{"compound": "Be₂H₃BO₅", "space_group": "P1", "system": "nanosheet, 1 layer", "method": "MACE-MPA-0+D3(BJ) (machine-learned potential)", "cleavage energy Ecl [J/m^2]": 2.1}